Simulation summary

compound  space group  system  theory  remark  result
monoclinic ordered Ge0.75Si0.25  Cm  under biaxial strain of -3% in the (001) plane  GGA-PBEsol  doubtful  energy relative to the unstrained cell 20.70 meV/atom
PX-phase lead titanate  -  under biaxial strain of -0.75% in the (110) plane  PBE0  doubtful: it includes the strain energy of another functional's geometry  energy relative to the unstrained cell -1.146 meV/atom
ordered ReSe1.5S0.5  -  sheet, ε_biax = -0.75% in plane  PET-MAD-S 1.6 (machine-learned potential)  -  energy relative to the unstrained cell 1.600 meV/atom; mean in-plane stress, positive in tension -1.079 N/m
monoclinic ordered SnS0.5Te0.5  Cm  -3% uniaxial deformation along [100]  PET-MAD-S 1.6 (machine-learned potential)  -  energy relative to the unstrained cell 1.897 meV/atom; uniaxial stress, positive in tension -0.684 GPa
orthorhombic ordered Mo0.75W0.25S2  Imm2  +2% biaxial (010) strain at constant perpendicular cell length  optB88-vdW  -  energy relative to the unstrained cell 12.31 meV/atom; mean in-plane stress, positive in tension 5.121 GPa
N-phase sodium niobate  -  under uniaxial strain of +1.5% in the [0001] direction, other dimensions fixed  GGA-PBE  -  energy relative to the unstrained cell 1.242 meV/atom; uniaxial stress, positive in tension 2.512 GPa
alpha-ferrous sulfate  -  +1.2% uniaxial deformation along [100]  MACE-MPA-0 (machine-learned potential)  -  energy relative to the unstrained cell 0.496 meV/atom; uniaxial stress, positive in tension 1.097 GPa
1T-RhTe2  P-3m1  -1.2% biaxial strain in the (0001) plane  PET-MAD-S 1.6 (machine-learned potential)  -  energy relative to the unstrained cell 2.113 meV/atom; mean in-plane stress, positive in tension -1.032 GPa
4H-silicon carbide  -  -1.6% uniaxial deformation along [0001]  Tersoff (force field)  -  energy relative to the unstrained cell 4.465 meV/atom; uniaxial stress, positive in tension -8.683 GPa
hexagonal MoSeTe  P-6m2  +1.5% uniaxial deformation along [1-100]  optB88-vdW  -  energy relative to the unstrained cell 2.039 meV/atom; uniaxial stress, positive in tension 1.810 GPa
wurtzite GaN  P63mc  -1% biaxial strain in the (0001) plane  r²SCAN  -  energy relative to the unstrained cell 3.278 meV/atom; mean in-plane stress, positive in tension -4.690 GPa
hexagonal lanthanum oxysulfide  -  [11-20]–[1-100] shear strain: +4.5%  GGA-PBE  -  energy relative to the unstrained cell 5.532 meV/atom; shear stress 1.973 GPa
tetragonal calcium titanate  I4/mcm  under biaxial strain of +2.4% in the (001) plane  GGA-PBEsol  -  energy relative to the unstrained cell 11.93 meV/atom; mean in-plane stress, positive in tension 7.188 GPa
monoclinic In4AlGa3N7P  Pm  +4.5% biaxial (001) strain at constant perpendicular cell length  PET-MAD-S 1.6 (machine-learned potential)  -  energy relative to the unstrained cell 52.85 meV/atom; mean in-plane stress, positive in tension 12.10 GPa
Ti4In2CO  P-3m1  -0.5% biaxial strain in the (0001) plane  MACE-MPA-0 (machine-learned potential)  -  energy relative to the unstrained cell 0.571 meV/atom; mean in-plane stress, positive in tension -1.190 GPa
trigonal ordered InSe0.75S0.25  P3m1  under biaxial strain of -1% in the (0001) plane  SevenNet-0+D3(BJ) (machine-learned potential)  -  energy relative to the unstrained cell 1.672 meV/atom; mean in-plane stress, positive in tension -0.952 GPa